| Crystal | Case | Functional | Remark | Result |
|---|---|---|---|---|
| Ba-substituted polar orthorhombic Hf0.5Zr0.5O2 with Ba on 6.25% of cation sites and 3.12% of the O sites vacant to compensate it | (111) epitaxial film, 0% biaxial strain, alloy modeled by one Hf15Zr15Ba2O62 SQS | r2SCAN+rVV10 | - | volume per cation 34.12 Å3; d_polar, anion average, referenced to fluorite sites 0.296 Å; average biaxial film stress σf (compressive negative) -0.2 GPa |
| polar orthorhombic (Pca21) ZrO2 with Y on 12.5% of the cation sites and compensating vacancies on 3.12% of the O sites | clamped to the polar phase's (111) plane at +2% biaxial strain, in its own lowest orientation, one quasi-random Zr28Y4O62 cell | r2SCAN+rVV10 | the best-oriented polar phase is strongly distorted | volume per cation 35.42 Å3; average biaxial film stress σf (compressive negative) 5.5 GPa |
| flat-constrained layered hexagonal Al0.75Sc0.25N with 2.08% As substitution on the anion sublattice | fully relaxed, single Al36Sc12N47As SQS | r2SCAN+rVV10 | - | volume per cation 21.65 Å3; lattice constant ratio (c/a) 1.268 |
| wurtzite GaN with Be on 16.7% of the cation sites and Ge on 16.7% of the cation sites | stress-free, one quasi-random Ga32Be8Ge8N48 cell, uniform polarization reversal through the layered hexagonal structure | r2SCAN+rVV10 | - | volume per cation site at the transition state 21.30 Å3; c/a (TS) 1.495; calculated VBM–CBM gap (at the transition state) 1.39 eV |
| non-polar orthorhombic (Pbcn) Hf0.5Zr0.5O2 with Y on 3.12% of the cation sites and F on 1.56% of the anion sites | stress-free, one quasi-random Zr16Hf15YO63F cell | r2SCAN+rVV10 | - | volume per cation 36.76 Å3 |
| La-substituted polar orthorhombic HfO2 with La on 6.25% of cation sites and 1.56% of the O sites vacant to compensate it | (001) epitaxial film, +3% biaxial strain, alloy modeled by one Hf30La2O63 SQS, polarization reversal of 32 formula units along the lowest path found without constraints | r2SCAN+rVV10 | - | volume per cation site at the transition state 35.48 Å3; calculated VBM–CBM gap (at the transition state) 4.00 eV |
| Nd-substituted polar orthorhombic ZrO2 with Nd on 6.25% of cation sites and 1.56% of the O sites vacant to compensate it | (111) film, +2% biaxial strain, Zr30Nd2O63 SQS cell, homogeneous polarization switching via the tetragonal phase | r2SCAN+rVV10 | the tetragonal structure is distorted; 4f levels left out | volume per cation site at the transition state 35.08 Å3; calculated VBM–CBM gap (at the transition state) 3.83 eV |
| Sc-substituted polar orthorhombic HfO2 with Sc on 6.25% of cation sites and 1.56% of the O sites vacant to compensate it | (001) film, 0% biaxial strain, Hf30Sc2O63 SQS cell, homogeneous polarization switching via the tetragonal phase | r2SCAN+rVV10 | - | volume per cation site at the transition state 33.12 Å3; calculated VBM–CBM gap (at the transition state) 4.52 eV |
| non-centrosymmetric orthorhombic Pca21 Hf0.5Zr0.5O2 co-substituted with N on 3.12% of the anion positions and F on 3.12% of the anion positions | fully relaxed, single Hf16Zr16O60N2F2 SQS | r2SCAN+rVV10 | - | volume per cation 33.65 Å3; d_polar, anion average, referenced to fluorite sites 0.281 Å |
| antipolar Pbca phase of Hf0.25Zr0.75O2 with Ba substituted on 3.12% of the cation sites and 1.56% of the O sites vacant for charge compensation | fully relaxed, single Zr24Hf7BaO63 SQS | r2SCAN+rVV10 | - | volume per cation 33.83 Å3 |
| wurtzite AlN co-doped with 25% Mg and 25% Hf on the cation sublattice, with the dopants forming complete columns along the c axis | fully relaxed Al24Mg12Hf12N48 supercell | r2SCAN+rVV10 | - | volume per cation 23.68 Å3; lattice constant ratio (c/a) 1.491; mean wurtzite internal parameter u 0.4068 |
| antipolar orthorhombic (Pbca) Hf0.5Zr0.5O2 with Ga on 6.25% of the cation sites and P on 6.25% of the cation sites | stress-free, one quasi-random Hf14Zr14Ga2P2O64 cell | r2SCAN+rVV10 | - | volume per cation 33.05 Å3 |
| Al-substituted polar orthorhombic Hf0.75Zr0.25O2 with Al on 6.25% of cation sites and 1.56% of the O sites vacant to compensate it | cell relaxed to zero stress, single Hf23Zr7Al2O63 SQS, all units switched together through Pbcm, oxygen penetrating the cation planes | r2SCAN+rVV10 | - | volume per cation site at the transition state 32.20 Å3; calculated VBM–CBM gap (at the transition state) 3.78 eV |
| polar orthorhombic (Pca21) ZrO2 with Ca on 6.25% of the cation sites and Ta on 12.5% of the cation sites | stress-free, one quasi-random Zr26Ta4Ca2O64 cell, uniform polarization reversal with the polar and spacer layers swapping roles | r2SCAN+rVV10 | the band's highest image may be no saddle; another path to the same state is lower | volume per cation site at the transition state 36.05 Å3; calculated VBM–CBM gap (at the transition state) 4.32 eV |
| Al/W co-substituted Pca2₁ ZrO2 (Al on 6.25% of cation sites, W on 3.12% of cation sites) | σ = 0, Zr29Al2WO64 SQS (one configuration), lowest path found for P reversal of 32 f.u., no constraint on the path | r2SCAN+rVV10 | - | volume per cation site at the transition state 33.93 Å3; calculated VBM–CBM gap (at the transition state) 3.10 eV |
| wurtzite AlN with Be on 4.17% of the cation sites and Sn on 4.17% of the cation sites | stress-free, one quasi-random Al44Be2Sn2N48 cell, lowest unconstrained path found for polarization reversal in 48 formula units | r2SCAN+rVV10 | - | volume per cation site at the transition state 21.26 Å3; c/a (TS) 1.615; calculated VBM–CBM gap (at the transition state) 3.70 eV |
| (Zn, Hf)-codoped Al0.67Sc0.33N in the rocksalt structure (4.17% and 4.17% of cation sites, respectively) | fully relaxed, single Al28Sc16Hf2Zn2N48 SQS | r2SCAN+rVV10 | - | volume per cation 19.18 Å3 |
| rock salt AlN with Li on 4.17% of the cation sites and P on 4.17% of the cation sites | stress-free, one quasi-random Al44Li2P2N48 cell | r2SCAN+rVV10 | - | volume per cation 16.38 Å3 |
| P42/nmc-phase Hf0.5Zr0.5O2 whose cation sites are 6.25% Li and whose O sites are 4.69% vacant, the vacancies compensating the dopant | fully relaxed, single Hf15Zr15Li2O61 SQS | r2SCAN+rVV10 | the tetragonal cell is distorted, and is tetragonal only on average; nearer to cubic than to tetragonal | volume per cation 33.22 Å3 |
| co-substituted orthorhombic Hf0.5Zr0.5O2 (space group Pbcn, No. 60) with 6.25% Al occupancy of the cation sites and 3.12% F occupancy of the anion sites | fully relaxed, single Hf15Zr15Al2O62F2 SQS | r2SCAN+rVV10 | - | volume per cation 35.90 Å3 |
| zinc- and germanium-codoped wurtzite AlN, with 8.33% and 8.33% of cation sites occupied, respectively | stress-free, one Al40Zn4Ge4N48 SQS, homogeneous ferroelectric reversal along the path through the layered-hexagonal nonpolar reference | r2SCAN+rVV10 | - | volume per cation site at the transition state 19.86 Å3; c/a (TS) 1.285; calculated VBM–CBM gap (at the transition state) 2.84 eV |
| Hf0.5Zr0.5O2 (Pca2₁) doped with Ti at 12.5% of the cation sublattice | film orientation (111), biaxial strain -2%, one Hf14Zr14Ti4O64 SQS, switching path: uniform, polar ↔ spacer layer swap | r2SCAN+rVV10 | - | volume per cation site at the transition state 33.02 Å3; calculated VBM–CBM gap (at the transition state) 3.56 eV |
| layered hexagonal (held flat) ZnO with In on 12.5% of the cation sites and compensating vacancies on 6.25% of the cation sites | stress-free, one quasi-random Zn39In6O48 cell | r2SCAN+rVV10 | - | volume per cation 23.14 Å3; lattice constant ratio (c/a) 1.312 |
| layered hexagonal phase of GaN containing lithium at 8.33% and titanium at 16.7% of the cation sites, constrained to stay flat | fully relaxed, single Ga36Ti8Li4N48 SQS | r2SCAN+rVV10 | - | volume per cation 21.99 Å3; lattice constant ratio (c/a) 1.352 |
| layered hexagonal phase of AlN with an yttrium cation fraction of 33.3%, constrained to stay flat | epitaxial constraint: wurtzite-phase (0001), biaxial strain -2%, single quasirandom configuration, Al32Y16N48 | r2SCAN+rVV10 | - | volume per cation 24.16 Å3; lattice constant ratio (c/a) 1.583; average biaxial film stress σf (compressive negative) -22.4 GPa |
| HfO2 (Pca2₁) doped with Ce at 12.5% of the cation sublattice | (001) epitaxial film, +2% biaxial strain, alloy modeled by one Hf28Ce4O64 SQS, polarization reversal of 32 formula units along the lowest path found without constraints | r2SCAN+rVV10 | - | volume per cation site at the transition state 35.31 Å3; calculated VBM–CBM gap (at the transition state) 2.25 eV |
| polar orthorhombic (Pca21) Hf0.5Zr0.5O2 with Pr on 6.25% of the cation sites and compensating vacancies on 1.56% of the O sites | stress-free, one quasi-random Hf15Zr15Pr2O63 cell, uniform polarization reversal through the tetragonal structure | r2SCAN+rVV10 | the tetragonal structure is distorted; 4f levels left out | volume per cation site at the transition state 34.21 Å3; calculated VBM–CBM gap (at the transition state) 4.21 eV |
| wurtzite ZnO with Li on 4.17% of the cation sites and Sc on 4.17% of the cation sites | stress-free, one quasi-random Zn44Li2Sc2O48 cell, lowest unconstrained path found for polarization reversal in 48 formula units | r2SCAN+rVV10 | - | volume per cation site at the transition state 23.92 Å3; c/a (TS) 1.591; calculated VBM–CBM gap (at the transition state) 1.35 eV |
| wurtzite GaN with Zn on 12.5% of the cation sites and Sn on 12.5% of the cation sites | stress-free, one quasi-random Ga36Zn6Sn6N48 cell, lowest unconstrained path found for polarization reversal in 48 formula units | r2SCAN+rVV10 | - | volume per cation site at the transition state 24.23 Å3; c/a (TS) 1.644; calculated VBM–CBM gap (at the transition state) 0.76 eV |
| Al/Nb co-substituted Pca2₁ HfO2 (Al on 6.25% of cation sites, Nb on 6.25% of cation sites) | (001) epitaxial film, 0% biaxial strain, alloy modeled by one Hf28Al2Nb2O64 SQS, polarization reversal of 32 formula units along the lowest path found without constraints | r2SCAN+rVV10 | - | volume per cation site at the transition state 32.89 Å3; calculated VBM–CBM gap (at the transition state) 3.68 eV |
| Ba-substituted polar orthorhombic ZrO2 with Ba on 6.25% of cation sites and 3.12% of the O sites vacant to compensate it | epitaxially strained to the (111) plane of the polar phase at 0% biaxial strain, in its own lowest-energy orientation, single Zr30Ba2O62 SQS | r2SCAN+rVV10 | - | volume per cation 34.53 Å3; average biaxial film stress σf (compressive negative) -0.2 GPa |
| In-substituted polar orthorhombic HfO2 with In on 6.25% of cation sites and 1.56% of the O sites vacant to compensate it | epitaxially strained to the (001) plane of the polar phase at 0% biaxial strain, in its own lowest-energy orientation, single Hf30In2O63 SQS | r2SCAN+rVV10 | - | volume per cation 33.29 Å3; average biaxial film stress σf (compressive negative) 0.0 GPa |